Calculated properties

- FePt8 (space group #139): DFT-r2SCAN E_form -0.2 eV per atom
- Pb3CdRu4O14 (space group #166): DFT-r2SCAN E_form -1.2 eV per atom